melt-quenched amorphous AlN, Cu substitutional on Al (Cu_Al), mean over sites | hybrid DFT (HSE06) (remark: this method failed its lab check in oxides; a learned potential made the glass; only 2 of 6 sites gave a value) | effective correlation energy U (charge -1): 1.62 eV
melt-quenched amorphous Si₂N₂O, F substitutional on N (F_N), mean over sites | hybrid DFT (HSE06) (remark: this method failed its lab check in oxides; a learned potential made the glass; only 2 of 6 sites gave a value) | effective correlation energy U (charge +1): -1.21 eV | effective correlation energy U (charge 0): 3.08 eV
melt-quenched amorphous La₂O₃, Cl at an interstitial site (Clᵢ), mean over sites | hybrid DFT (HSE06) (remark: this method failed its lab check; a learned potential made the glass; only 1 of 5 sites gave a value) | effective correlation energy U (charge 0): -1.74 eV